Computed values

According to HSE06 on r2SCAN geometries, a Zn atom (bonded to 5 O; to 6 O without the defect; 2.57 Å from the defect) at an O vacancy holding two H (charge +2; as one H on metal and a hydroxyl; the missing O was bonded to 1 In, 1 Ga and 1 Zn; nearest metals Ga at 1.8 Å, In at 2.4 Å, Zn at 2.5 Å, Zn at 3.0 Å and Ga at 3.6 Å) in non-crystalline InGaZnO4 (remark: such values missed their lab check; a learned potential made the glass) has a quadrupole coupling C_Q of ⁶⁷Zn of -24.4 MHz.